Calculated properties

When the (111) surface plane of W3Ag (space group Pm-3m, no. 221) (9.2 Å film) is calculated with PBEsol, the density of states within about 0.2 eV of the Fermi level is 0.936 states/eV per atom.

We ran LDA on titanium oxybromide (space group Pmmn, no. 59) and found that its formation energy is -2.54 eV/atom.

When the (001) surface plane of germanium (space group Cmcm, no. 63) (19.8 Å film, hydrogen-capped) is calculated with r²SCAN, the electron affinity is 3.84 eV.

When the (11-20) surface plane of thallium metal (space group P6_3/mmc, no. 194) (6.9 Å film) is calculated with PBEsol (remark: doubtful), the density of states within about 0.2 eV of the Fermi level is 0.438 states/eV per atom.

When a neutral Pt interstitial in Pt10Tl2AsP (space group Pmmm, no. 47) (28-atom cell) is calculated with PBEsol, the density of states within about 0.4 eV of the Fermi level is 0.363 states/eV per atom.

When the (11-20) surface plane of CaCuP (space group P6_3/mmc, no. 194) (6.1 Å film) is calculated with PBE, the mean distance to the nearest neighbour is 2.466 Å, the distance between the film's outermost nuclei is 4.239 Å and the shortest distance between two atoms is 2.243 Å.

When the (110) surface plane of WMoGe2Si2 (space group P4mm, no. 99) (7.0 Å film) is calculated with PBEsol, the work function is 4.29 eV.

When a two-dimensional crystal of InGaS2 (space group P-3m1, no. 164) (2 layers) is calculated with PBE+D3(BJ), the hole mass (harmonic mean over directions) is 4.442 m_e.

When a substitutional Nb impurity at the Sc site in ScTa2V (space group Pmm2, no. 25) (1 in 8) is calculated with MACE-MPA-0 (machine-learned potential), the substitution energy is -0.90 eV.

When HZO (space group Cmmm, no. 65) is calculated with PBE, the calculated widest gap near the Fermi level is 3.640 eV and the calculated gap between filled and empty levels is 3.640 eV.

In the lab, GaAs (F-43m) shows an ionisation energy of 5.4 eV (clean surface prepared in UHV, approximate). We ran PBE+D3 on the (11-20) surface plane of WZ gallium(III) arsenide (8.0 Å film) and found that its ionization energy is 5.03 eV.

When the (001) surface of NaPF6 (space group Fm-3m) (3.9 Å film) is calculated with PBEsol, the ionization energy is 9.12 eV.

We ran PBE on a neutral vacancy on the Ta sublattice in TaNbC (space group P2/m, no. 10) (24-atom cell) and found that its density of states within about 0.4 eV of the Fermi level is 0.495 states/eV per atom.

We ran PBE on MoSiC2 (space group P3m1, no. 156) and found that its mean Fermi velocity is 3.657 10⁵ m/s.

Measurements on bulk C (diamond, Fd-3m) find a smallest direct gap of 7.02 eV (single crystal, 295 K, type IIb, optical). We ran LDA on the (001) surface of C (space group Ia-3) (4.5 Å film, hydrogen-capped) (remark: doubtful) and found that its calculated smallest direct gap is 4.332 eV.

When Ti substituting for Ta in AgTaO3 (space group R-3c) (1 in 8) is calculated with SCAN (remark: doubtful: the moment doesn't fit the electron count, so bands are partly filled on this k-mesh), the net spin moment of the cell is 0.747 μB and the largest spin moment on one atom is 0.053 μB.

When a substitutional Ir impurity at the Rh site in MgRh2O4 (space group I4_1/amd, no. 141) (1 in 8) is calculated with vdW-DF-cx, the substitution energy is 0.92 eV.

We ran PBE+D3(BJ) on a substitutional Cl impurity at the Se site in HfTeSe (space group P3m1, no. 156) (1 in 9) and found that its lattice constant a is 3.783 Å, its lattice constant c is 6.384 Å, its mean distance from the doped site to its 3 nearest neighbours is 2.676 Å and its change in volume per atom is -0.337 %.

When In2Ga3AsN4 (space group P1, no. 1) is calculated with PBEsol, the longitudinal speed of sound in a polycrystal is 5.832 km/s, the transverse speed of sound in a polycrystal is 3.160 km/s and the elastic Debye temperature is 428.2 K.

We ran PBE on HfTi3O8 (space group I-42m, no. 121) (remark: doubtful: it includes the strain energy of another functional's geometry) and found that its energy of mixing from HfO2 and TiO2 in the P42/nmc structure is -11.29 meV/atom.

When the (001) surface of rock-salt SnTe (space group Fm-3m) (9.4 Å film) is calculated with PBEsol, the mean distance to the nearest neighbour is 3.043 Å, the distance between the film's outermost nuclei is 6.162 Å and the shortest distance between two atoms is 3.005 Å.

Experimentally, bulk Y2O3 (cubic, Ia-3) has a band gap of 5.6 eV. When the (100) surface plane of monoclinic yttrium(III) oxide (18.2 Å film) is calculated with PBE, the calculated smallest direct gap is 3.850 eV.

We ran PBE on the (100) surface plane of WRuO4 (space group Cmmm, no. 65) (6.8 Å film) (remark: doubtful: it includes the strain energy of another functional's geometry) and found that its surface energy is 1.10 J/m2.

We ran PBEsol on the (100) surface of WMo3N2 (space group Imm2) (8.4 Å film) and found that its work function is 4.12 eV.

Experimentally, WN (hexagonal, P-6m2) has a density of 15940 kg/m³. We ran PBEsol on WN (space group P63/mmc) and found that its lattice constant a is 2.824 Å, its lattice constant c is 5.754 Å, its density is 16.54 g/cm³, its mean distance to the nearest neighbour is 2.174 Å and its shortest distance between two atoms is 2.174 Å.

We ran PBEsol on the (001) surface of Bi2O3 (space group P-421c) (5.5 Å film) and found that its surface energy is 0.54 J/m2.

When the (11-20) surface plane of GeSiCSn (space group P3m1, no. 156) (3.7 Å film) is calculated with PBE+D3(BJ), the ionization energy is 4.70 eV.

We ran LAK on Sb2Se2Te (space group R-3m, no. 166) and found that its calculated widest gap near the Fermi level is 0.403 eV and its calculated gap between filled and empty levels is 0.403 eV.

When the (001) surface plane of rock-salt thorium monoantimonide (15.7 Å film) is calculated with r2SCAN+rVV10, the surface energy is 0.82 J/m2.

We ran PBEsol on ZrSiC2 (space group P3m1, no. 156) and found that its volume is 13.1 Å³/atom.

When the (110) surface plane of zinc-blende SnGe (6.6 Å film, hydrogen-capped) is calculated with AM05, the ionization energy is 4.53 eV.

When a two-dimensional crystal of PbFI (under +1.5% of biaxial strain in its plane) is calculated with HSE06, the calculated widest gap near the Fermi level is 3.154 eV and the calculated gap between filled and empty levels is 3.154 eV.